Simulation summary

| Compound | System | Method | Remark | Standard-state Gibbs free energy change (25 °C) [kJ mol⁻¹] |
|---|---|---|---|---|
| the aqueous conversion of [Ca(C2H4NO2)(OH)(H2O)5] (capped trigonal prismatic, singlet, ligand bound by 1 carboxyl O) to [Ca(C2H4NO2)(OH)(H2O)4] (capped trigonal prismatic, singlet, ligand bound by 1 amine N and 1 carboxyl O) | balanced by liquid water; ligand, in any protonation state: glycinate | ωB97M-V/SMD//B3LYP-D4 with 12 explicit outer waters and a learned potential's vibrations | not checked against measurements; unsure by about 10 kJ/mol | 38.0 |
| aqueous conversion of [Co(C2H7NO)2(H2O)2]³⁺ (octahedral, singlet, ligand bound by 2 alcohol OH and 2 amine N, protonated at coordinated alcohol O ×2) to [Co(C2H7NO)2(H2O)3]³⁺ (octahedral, quintet, ligand bound by 1 alcohol O, 1 alcohol OH and 1 amine N, protonated at amine N and coordinated alcohol O) | balanced by liquid water; ligand, in any protonation state: ethanolamine | ωB97M-V/SMD//B3LYP-D4 with no outer waters | not checked against measurements | 59.2 |
| aqueous conversion of [Co(C2H2N3)(C2H3N3)(H2O)4]⁺ (octahedral, quartet, ligand bound by 2 ring N, protonated at ring N) to [Co(C2H3N3)2(OH)(H2O)]⁺ (tetrahedral, quartet, ligand bound by 2 ring N, protonated at ring N ×2) | balanced by liquid water; ligand, in any protonation state: 1,2,4-triazole | LC-ωPBE-D3(BJ)/SMD//B3LYP-D4 with no outer waters | not checked against measurements | 1.0 |
| the aqueous conversion of [Ti(C2H3O2)2(OH)3]⁻ (distorted octahedral, singlet, ligand bound by 3 carboxyl O) to [TiO(C2H3O2)2(OH)]⁻ (octahedral, singlet, ligand bound by 4 carboxyl O) | balanced by liquid water; ligand, in any protonation state: acetate | r2SCAN-D4/SMD//B3LYP-D4 with no outer waters | not checked against measurements | 5.5 |
| aqueous conversion of [Y(C6H6O7)(H2O)5]⁺ (square antiprismatic, singlet, ligand bound by 1 alcohol OH and 2 carboxyl O, protonated at carboxyl O and coordinated alcohol O) to [Y(C6H6O7)(H2O)4]⁺ (capped trigonal prismatic, singlet, ligand bound by 1 alcohol OH and 2 carboxyl O, protonated at carboxyl O and coordinated alcohol O) | balanced by liquid water; ligand, in any protonation state: citrate | LC-ωPBE-D3(BJ)/SMD//B3LYP-D4 with no outer waters | not checked against measurements | 7.0 |
| aqueous conversion of [Hf(C8H4O4)(OH)2(H2O)3] (distorted pentagonal bipyramidal, singlet, ligand bound by 2 carboxyl O) to [Hf(C8H4O4)(OH)2(H2O)2] (octahedral, singlet, ligand bound by 2 carboxyl O) | balanced by liquid water; ligand, in any protonation state: phthalate | ωB97M-V/SMD//B3LYP-D4 with no outer waters | not checked against measurements | -9.0 |
| aqueous conversion of [CuBr2(H2O)3] (square pyramidal, doublet) to [CuBr2(H2O)2] (square planar, doublet) | balanced with H2O(l) | ωB97M-V/SMD//B3LYP-D4 with no outer waters | not checked against measurements | 2.2 |
| the aqueous conversion of [Zr(C4H3O6)(OH)2(H2O)2]⁻ (distorted pentagonal bipyramidal, singlet, ligand bound by 1 alcohol O, 1 alcohol OH and 1 carboxyl O, protonated at coordinated alcohol O) to [Zr(C4H4O6)(OH)3]⁻ (octahedral, singlet, ligand bound by 1 alcohol OH and 2 carboxyl O, protonated at alcohol O and coordinated alcohol O) | balanced by liquid water; ligand, in any protonation state: L-tartrate | LC-ωPBE-D3(BJ)/SMD//B3LYP-D4 with no outer waters | not checked against measurements | -26.4 |
| aqueous conversion of [Zn(C6H6NO6)(H2O)2]⁻ (distorted octahedral, singlet, ligand bound by 1 amine N and 3 carboxyl O) to [Zn(C6H6NO6)(H2O)3]⁻ (octahedral, singlet, ligand bound by 1 amine N and 2 carboxyl O) | balanced by liquid water; ligand, in any protonation state: nitrilotriacetate | ωB97M-V/SMD//B3LYP-D4 with no outer waters | not checked against measurements | 25.5 |
| the aqueous conversion of [Mn(C6H5O2)(H2O)4]⁺ (octahedral, sextet, ligand bound by 1 phenolic O and 1 phenolic OH, protonated at coordinated phenolic O) to [Mn(C6H5O2)(H2O)5]⁺ (octahedral, sextet, ligand bound by 1 phenolic O, protonated at phenolic O) | balanced by liquid water; ligand, in any protonation state: catecholate | ωB97M-V/SMD//B3LYP-D4 with no outer waters | not checked against measurements | 19.3 |
| aqueous conversion of [Fe(C6H9N3O2)(OH)(H2O)3]²⁺ (octahedral, sextet, ligand bound by 1 carboxyl O and 1 ring N, protonated at amine N and ring N) to [Fe(C6H10N3O2)(OH)2(H2O)3]²⁺ (octahedral, sextet, ligand bound by 1 carboxyl O, protonated at amine N and ring N ×2) | balanced by liquid water; ligand, in any protonation state: L-histidinate | ωB97M-V/SMD//B3LYP-D4 with 12 explicit outer waters and a learned potential's vibrations | not checked against measurements; unsure by about 10 kJ/mol | 4.0 |
| aqueous conversion of [Sr(C4H5O6)(H2O)7]⁺ (dodecahedral, singlet, ligand bound by 1 carboxyl O, protonated at alcohol O ×2 and carboxyl O) to [Sr(C4H5O6)(H2O)6]⁺ (capped square antiprismatic, singlet, ligand bound by 2 alcohol OH and 1 carboxyl O, protonated at carboxyl O and coordinated alcohol O ×2) | balanced by liquid water; ligand, in any protonation state: L-tartrate | ωB97M-V/SMD//B3LYP-D4 with no outer waters | not checked against measurements | 5.5 |
| aqueous conversion of [WO(C2HO4)(C2O4)2(H2O)]⁻ (pentagonal bipyramidal, singlet, ligand bound by 5 carboxyl O, protonated at carboxyl O) to [WO(C2HO4)(C2O4)2]⁻ (pentagonal bipyramidal, singlet, ligand bound by 6 carboxyl O, protonated at carboxyl O) | balanced by liquid water; ligand, in any protonation state: oxalate | PBE0-D3(BJ)/SMD//B3LYP-D4 with no outer waters | not checked against measurements | -6.2 |
| aqueous conversion of [Ca(C4H5O6)(H2O)7]⁺ (square antiprismatic, singlet, ligand bound by 1 carboxyl O, protonated at alcohol O ×2 and carboxyl O) to [Ca(C4H5O6)(H2O)6]⁺ (capped trigonal prismatic, singlet, ligand bound by 1 carboxyl O, protonated at alcohol O ×2 and carboxyl O) | balanced by liquid water; ligand, in any protonation state: L-tartrate | PBE0-D3(BJ)/SMD//B3LYP-D4 with no outer waters | not checked against measurements | -8.3 |
| aqueous conversion of [WF(OH)4(H2O)]⁻ (octahedral, triplet) to [WF(OH)4]⁻ (trigonal bipyramidal, triplet) | balanced with H2O(l) | r2SCAN-D4/SMD//B3LYP-D4 with no outer waters | not checked against measurements | -1.5 |
| aqueous conversion of [ZnI2(H2O)2] (tetrahedral, singlet) to [ZnI2(H2O)3] (trigonal bipyramidal, singlet) | balanced with H2O(l) | PBE0-D3(BJ)/SMD//B3LYP-D4 with no outer waters | not checked against measurements | 10.3 |
| aqueous conversion of [Pt(C2H7NO)2]²⁺ (square planar, singlet, ligand bound by 2 alcohol OH and 2 amine N, protonated at coordinated alcohol O ×2) to [Pt(C2H7NO)2(H2O)]²⁺ (square planar, singlet, ligand bound by 1 alcohol OH and 2 amine N, protonated at alcohol O and coordinated alcohol O) | balanced by liquid water; ligand, in any protonation state: ethanolamine | LC-ωPBE-D3(BJ)/SMD//B3LYP-D4 with no outer waters | not checked against measurements | 10.5 |
| aqueous conversion of [Ti(C6H13NO3)(OH)2] (distorted octahedral, singlet, ligand bound by 2 alcohol O, 1 alcohol OH and 1 amine N, protonated at coordinated alcohol O) to [Ti(C6H12NO3)(OH)(H2O)] (octahedral, singlet, ligand bound by 3 alcohol O and 1 amine N) | balanced by liquid water; ligand, in any protonation state: triethanolamine | PBE0-D3(BJ)/SMD//B3LYP-D4 with no outer waters | not checked against measurements | 1.9 |
| aqueous conversion of [Mn(C2H7O7P2)(H2O)4]⁺ (octahedral, sextet, ligand bound by 2 phosphoryl O, protonated at alcohol O and phosphoryl O ×3) to [Mn(C2H7O7P2)(H2O)3]⁺ (octahedral, sextet, ligand bound by 1 alcohol OH and 2 phosphoryl O, protonated at coordinated alcohol O and phosphoryl O ×3) | balanced by liquid water; ligand, in any protonation state: 1-hydroxyethane-1,1-diphosphonate | ωB97M-V/SMD//B3LYP-D4 with no outer waters | not checked against measurements | 7.9 |
| aqueous conversion of [Co(C6H5N3)(OH)(H2O)4]²⁺ (octahedral, singlet, ligand bound by 1 ring N, protonated at ring N) to [Co(C6H4N3)(H2O)5]²⁺ (octahedral, quintet, ligand bound by 1 ring N) | balanced by liquid water; ligand, in any protonation state: benzotriazole | r2SCAN-D4/SMD//B3LYP-D4 with no outer waters | not checked against measurements | 36.1 |
| aqueous conversion of [Ce(C6H5O7)(OH)(H2O)4]⁻ (distorted dodecahedral, doublet, ligand bound by 1 alcohol OH and 2 carboxyl O, protonated at coordinated alcohol O) to [Ce(C6H5O7)(OH)(H2O)2]⁻ (octahedral, doublet, ligand bound by 1 alcohol OH and 2 carboxyl O, protonated at coordinated alcohol O) | balanced by liquid water; ligand, in any protonation state: citrate | PBE0-D3(BJ)/SMD//B3LYP-D4 with no outer waters | not checked against measurements | -6.6 |
| aqueous conversion of [Y(C2H7O7P2)(H2O)6]²⁺ (square antiprismatic, singlet, ligand bound by 2 phosphoryl O, protonated at alcohol O and phosphoryl O ×3) to [Y(C2H7O7P2)(H2O)7]²⁺ (dodecahedral, singlet, ligand bound by 1 phosphoryl O, protonated at alcohol O and phosphoryl O ×3) | balanced by liquid water; ligand, in any protonation state: 1-hydroxyethane-1,1-diphosphonate | LC-ωPBE-D3(BJ)/SMD//B3LYP-D4 with no outer waters | not checked against measurements | 8.8 |